First-principles data

amorphous ternary oxide containing indium and gallium in a mole ratio of 1 to 1, O atom (bonded to 2 In and 1 Ga; 2.96 Å from the defect) at an O vacancy (charge +2; the missing O was bonded to 3 In and 1 Ga; nearest metals In at 2.4 Å, In at 2.5 Å, Ga at 2.7 Å, In at 2.7 Å and Ga at 3.2 Å) by LAK on r²SCAN geometries (remark: such values missed their lab check; a learned potential made the glass; the structure isn't a minimum in HSE06) → C_Q(¹⁷O) 4.63 MHz
wurtzite GaN (P63mc), Mg on Ga's site next to Mn on Ga's site, charge 0, spin 3/2, about Cs symmetry, nucleus: Mn with 4 N at 1.81 to 1.94 Å, part of the defect and with the most spin by DD-PBE0 on HSE06 geometries (remark: not checked against measurements) → ⁵⁵Mn quadrupole coupling constant CQ 72.1 MHz
GeH₄ + TiCl₄ → GeH₃Cl + TiHCl₃ ligand-exchange transition state in the gas phase, singlet PES by ωB97X-D3(BJ) → interatomic distance R(Ti-H) of the incipient bond 1.73 angstrom, Mayer bond order of the developing titanium–hydrogen bond 0.59
Ni(iPr-dad)2 adsorbed on Al/Ni-terminated NiAl(110) precovered with 4.9 C2H5 per nm², 1.64 nm² cell, iPr-dad: 1,4-diisopropyl-1,4-diazabutadiene by rev-vdW-DF2 → Bader net charge Q_ads 0.11 e, work function change upon adsorption, ΔΦ -0.41 eV, highest unscaled harmonic adsorbate frequency ω_max 3110 cm^-1
amorphous In-Ga oxide (In:Ga = 2:1), O atom (bonded to 1 In and 2 Ga; 2.71 Å from the defect) at interstitial H (charge -1; as a hydroxyl; nearest metals In at 2.6 Å, In at 2.6 Å, In at 2.6 Å, Ga at 2.8 Å and In at 2.9 Å) by HSE06 on r²SCAN geometries (remark: such values missed their lab check; a learned potential made the glass; it may ionize in a larger cell; metals trap two of the electrons, and in HSE06 such forms are almost never as stable as charge +1) → C_Q(¹⁷O) 4.75 MHz
TiSi₂O₆ (amorphous), reaction Si-O + H2O → Si-OH + H-O of one molecule with one Si-O bond, lowest of all such bonds tested by rev-vdW-DF2 on r²SCAN+rVV10 geometries (remark: the same calculation in r2SCAN+rVV10 missed its lab check on reaction energies; a learned potential made the glass; the search is unsure in glasses with a metal) → overall reaction energy from the free gas molecule and guest-free glass to the product (negative if downhill) -0.91 eV
surface reaction NH₃_ads → NH₂_ads + H_ads on Ru(0001) with 11.8 × 10¹⁴ cm⁻² of preadsorbed F, 1.02 nm² surface supercell by rev-vdW-DF2 (remark: this method missed its lab check on clean surfaces' barriers; the barrier may be too high, as the path starts above the reactants' lowest state) → activation energy from the adsorbed reactant 2.52 eV, reverse barrier referenced to the products adsorbed separately 0.86 eV, apparent activation energy relative to the gas-phase reactant 0.36 eV, change in transition-state energy from the clean surface, with both energies relative to the gas 0.33 eV
amorphous InGaZnO₄ with 6.9×10¹⁴ OH/cm², reaction O-H* + Si2Cl6 → O-Si(SiCl3)Cl2* + HCl (first ligand exchange; SiCl3 = trichlorosilyl), surface cell area 1.16 nm² by rev-vdW-DF2//r²SCAN+rVV10 (remark: r2SCAN+rVV10 missed its lab check on barriers; a barrierless path may exist; a higher saddle may lie on the way; a lower path may exist; a more strongly bound state lies off this path; one patch of a glass that a learned potential made) → Ea from the adsorbed state 0.66 eV, Ea,overall incl. desorption (largest energy increase from any state to a later one) 0.66 eV
4H-SiC (P6₃mc), Mg substitutional on Si complexed with a P substitutional on C, 4H polytype, charge +2, spin 3/2, on the quasi-cubic site of C and the quasi-cubic site of Si, about C3v symmetry, nucleus: C with 4 Si at 1.93 to 1.97 Å and 1 Mg at 2.36 Å, 3.15 Å from the atom with the most spin by PBEsol on HSE06 geometries → ¹³C Fermi contact term a 7.94 MHz, dipolar ¹³C hyperfine coupling constant T (A∥ = a_iso + 2T) -0.96 MHz, atomic spin population (Voronoi partitioning) 0.062 electrons
monoclinic HfO2 (P21/c), Ti on Hf's site next to interstitial H, net spin 1 μB at charge 0 and 0 μB at charge -1, in a metastable form at charge 0 by DD-r²SCAN (remark: one charge is never the lowest (negative U)) → trap level Et − Ev (-1/0) 4.91 eV, trap depth Ec − Et (-1/0) 1.67 eV
wurtzite ZnO, Mg substitutional on Zn complexed with a Sn substitutional on Zn, charge +1, spin 1/2, about Cs symmetry, nucleus: O with 4 Zn at 1.96 to 1.99 Å, 3.79 Å from the atom with the most spin by HSE (remark: probably depends on the cell's size) → p contribution to the site's PAW-sphere spin magnetisation 0.003 electrons
non-crystalline Si₂N₂O with 1.7 NH₂, 3.4 OH and 3.4 NH terminations per nm², F atom (bonded to C; one of 6 alike) of intact adsorbed hexafluoroacetylacetone (enol), coverage = 0.85/nm2 by HSE06 ΔSCF on r²SCAN+rVV10 geometries (remark: its lab check passed, but had no case like this; one small patch, and a learned potential made the glass; the surface is metastable, as it has a lower form; at best metastable, as a reacted form is lower) → binding energy Eb of the fluorine 1s level with respect to the vacuum level of the surface without adsorbates (calibrated to one measured line) 693.28 eV